Computed values

Within r2SCAN ΔSCF on r2SCAN+rVV10 geometries, an N atom (in a molecule with no bond to the surface; bonded to N and C; accepting an H bond from O) of intact adsorbed benzotriazole on Si(100)-(2×1), with one OH and one H on each dimer, and every OH on the same side of the row (coverage 0.85 per nm²) (remark: its lab check passed, but had no case like this; the surface is metastable, as it has a lower form; less sure, as electrons probably drifted into a level that the hole pulls down) is found to have an E_B(N 1s) (adsorbate-free surface E_vac = 0, calibrated to one experimental line) of 404.90 eV.
An N atom (in C4H12N2P; bonded to 2 C and P; one of 2 alike) of the adsorbed product of the step O-H* + P(NMe2)3 → O-P(NMe2)2* + HNMe2 on silanol-terminated SiO2 (α-cristobalite, (101) face) with 4.9 single ≡Si–OH sites per nm² (coverage = 0.61/nm2) was studied in r2SCAN ΔSCF on r2SCAN+rVV10 geometries (remark: its lab check passed, but had no case like this; the product may have lower forms), where its E_B(N 1s) (adsorbate-free surface E_vac = 0, calibrated to one experimental line) equals 404.70 eV.
Within HSE06 ΔSCF on r2SCAN+rVV10 geometries, an N atom (in C4H12HfN2; bonded to 2 C and Hf, and to Zn of the surface) of the adsorbed product of the step Hf(NMe2)3* → Hf(NMe2)2* + NMe2* (earlier: Hf(NMe2)4 dissociates at its bond to NMe2) on pristine am-InGaZnO4 surface (coverage = 0.86/nm2) (remark: its lab check passed, but had no case like this; one small patch, and a learned potential made the glass; the product may have lower forms) is found to have an E_B(N 1s) (adsorbate-free surface E_vac = 0, calibrated to one experimental line) of 404.14 eV.
An N atom (in C6H18N3Zr; bonded to 2 C and Zr; one of 2 alike) of the adsorbed product of the step O-H* + Zr(NMe2)4 → O-Zr(NMe2)3* + HNMe2 on ZrO2(001) (monoclinic, hydroxylated, bridging OH at 7.5 nm⁻²) (coverage = 0.93/nm2) was studied in r2SCAN ΔSCF on r2SCAN+rVV10 geometries (remark: its lab check passed, but had no case like this; the product may have lower forms), where its E_B(N 1s) (adsorbate-free surface E_vac = 0, calibrated to one experimental line) equals 402.35 eV.
Within HSE06 ΔSCF on r2SCAN+rVV10 geometries, an N atom (in C4H14N2OZr; bonded to 2 C and Zr; accepting an H bond from O) of the adsorbed product of the step O-Zr(NMe2)3* + H2O → O-Zr(NMe2)2(OH)* + HNMe2 (earlier: Zr(NMe2)4 binds at O-H and loses NMe2 as HNMe2) on a-Ta2O5 functionalized with OH at 4.7 groups/nm² (coverage = 0.79/nm2) (remark: its lab check passed, but had no case like this; one small patch, and a learned potential made the glass; the surface is metastable, as it has a lower form; one NMe2 had taken a further hydrogen beforehand, which the equation doesn't show; the product may have lower forms) is found to have an E_B(N 1s) (adsorbate-free surface E_vac = 0, calibrated to one experimental line) of 403.00 eV.
Within r2SCAN ΔSCF on r2SCAN+rVV10 geometries, a surface N atom (bonded to 4 Ta, and to Ta of the adsorbate; 0.4 Å above the adsorbate-free surface's top heavy atom) beside intact adsorbed Ta(NMe2)5 on bare cubic TaN(100), distorted (coverage 0.65 per nm²) (remark: its lab check passed, but had no case like this; the thin slab distorts; the surface is metastable, as it has a lower form; partly dissociated, with a bond stretched by over 18%; the slab is probably too thin, so it may be 0.4 eV off) is found to have a N 1s core-level binding energy (CLBE, Fermi-level reference, aligned to one measured peak) of 397.83 eV, a binding energy offset of the nitrogen 1s photoemission peak from the substrate's own peak of -0.60 eV, an initial-state contribution to the N 1s core-level shift relative to the substrate peak of -0.66 eV and a ΔBE_final(N 1s) vs. substrate peak of 0.06 eV.
A surface N atom (bonded to 4 Si; 1.9 Å below the adsorbate-free surface's top heavy atom) beside intact adsorbed BCl3 on pristine β-Si3N4(10-10) (coverage = 0.76/nm2) was studied in r2SCAN ΔSCF on r2SCAN+rVV10 geometries (remark: its lab check passed, but had no case like this; at best metastable, as a reacted form is lower; a bond of the surface opens), where its E_B(N 1s) (adsorbate-free surface E_vac = 0, calibrated to one experimental line) equals 404.13 eV, its binding energy offset of the nitrogen 1s photoemission peak from the substrate's own peak equals 0.62 eV, its initial-state contribution to the N 1s core-level shift relative to the substrate peak equals 1.06 eV and its ΔBE_final(N 1s) vs. substrate peak equals -0.44 eV.
An N atom (bonded to 2 C and Hf; one of 2 alike) of intact adsorbed Hf(NMe2)4 on clean Pt(111) surface (coverage = 0.94/nm2) was studied in r2SCAN ΔSCF on r2SCAN+rVV10 geometries (remark: its lab check passed, but had no case like this), where its N 1s core-level binding energy (CLBE, Fermi-level reference, aligned to one measured peak) equals 397.36 eV.
Within r2SCAN ΔSCF on r2SCAN+rVV10 geometries, an N atom (in NH2; bonded to 2 H, and to 3 Ti of the surface) of the adsorbed product of the step NH3 → NH2* + H* (NH3 dissociates at a bond to H) on clean Ti(0001) surface (coverage = 0.84/nm2) (remark: its lab check passed, but had no case like this; the product may have lower forms) is found to have a N 1s core-level binding energy (CLBE, Fermi-level reference, aligned to one measured peak) of 398.49 eV.
An N atom (in C2H6N; bonded to 2 C, and to Ge of the surface) of the adsorbed product of the step Ti(NMe2)4 → Ti(NMe2)3* + NMe2* on p(2×2) asymmetric-dimer reconstruction of clean Ge(100) (coverage = 0.78/nm2) was studied in PBEsol ΔSCF on r2SCAN+rVV10 geometries (remark: its lab check passed, but had no case like this; the product may have lower forms), where its E_B(N 1s) (adsorbate-free surface E_vac = 0, calibrated to one experimental line) equals 402.69 eV.
An N atom (in C12H29N3Ta; bonded to 2 C and Ta) of the adsorbed product of the step O-H* + Ta(NtBu)(NEt2)3 → O-Ta(NtBu)(NEt2)2* + HNEt2 on HfO2(001) (monoclinic, hydroxylated, bridging OH at 7.6 nm⁻²) (coverage = 0.95/nm2) was studied in r2SCAN ΔSCF on r2SCAN+rVV10 geometries (remark: its lab check passed, but had no case like this; the product may have lower forms), where its E_B(N 1s) (adsorbate-free surface E_vac = 0, calibrated to one experimental line) equals 402.55 eV.
An N atom (in H3N2; bonded to 2 H and N; accepting an H bond from O, donating an H bond to O) of the adsorbed product of the step OH* + N2H4 → NHNH2* + H2O on hydroxylated β-Ga2O3(010) surface with 5.8 terminal and 5.8 bridging OH groups per nm² (coverage = 0.73/nm2) was studied in HSE06 ΔSCF on r2SCAN+rVV10 geometries (remark: its lab check passed, but had no case like this; the product may have lower forms), where its E_B(N 1s) (adsorbate-free surface E_vac = 0, calibrated to one experimental line) equals 404.77 eV.
Within r2SCAN ΔSCF, an N atom (bonded to 6 Ti at 2.06 to 2.13 Å; 3.5 Å from the defect's centre; 2.1 Å into the electrode from the electrode's outer plane) at interstitial H (3.2 Å into the electrode from the electrode's outer plane) in a stack of TiN(001)/a-HfO2/TiN(001) stack (remark: atoms' shifts narrowly missed their lab check; one small model of the interface; the stack has a lower, rebuilt form) is found to have a N 1s XPS peak position in binding energy (E_F = 0, calibrated to one measured peak) of 397.35 eV and a N 1s core-level shift relative to the mean binding energy inside the defect-free electrode of 0.22 eV.
Within r2SCAN ΔSCF on r2SCAN+rVV10 geometries, a surface N atom (bonded to 5 Ti, and to Al of the adsorbate; level with the adsorbate-free surface's top heavy atom) beside intact adsorbed AlHMe2 on clean (100) surface of TiN (coverage = 0.86/nm2) (remark: its lab check passed, but had no case like this) is found to have a N 1s core-level binding energy (CLBE, Fermi-level reference, aligned to one measured peak) of 397.18 eV, a binding energy offset of the nitrogen 1s photoemission peak from the substrate's own peak of -0.04 eV, an initial-state contribution to the N 1s core-level shift relative to the substrate peak of -0.17 eV and a ΔBE_final(N 1s) vs. substrate peak of 0.13 eV.
An N atom (in H3N2; bonded to 2 H and N, and to W of the surface) of the adsorbed product of the step N2H4 → NHNH2* + H* (N2H4 dissociates at a bond to H) on clean W(110) surface (coverage = 0.88/nm2) was studied in PBEsol ΔSCF on r2SCAN+rVV10 geometries (remark: its lab check passed, but had no case like this; the product may have lower forms), where its N 1s core-level binding energy (CLBE, Fermi-level reference, aligned to one measured peak) equals 400.67 eV.
An N atom (in C8H21N2Si; bonded to 2 C and Si; one of 2 alike) of reacted SiH2(NEt2)2 (split into C8H21N2Si (on O) and H (on Mo)) on Mo(110) slab with a p(2×1) array of O adatoms in threefold-coordinated hollows (½ monolayer) (coverage = 0.55/nm2) was studied in PBEsol ΔSCF on r2SCAN+rVV10 geometries (remark: its lab check passed, but had no case like this; other products may be lower), where its N 1s core-level binding energy (CLBE, Fermi-level reference, aligned to one measured peak) equals 398.23 eV.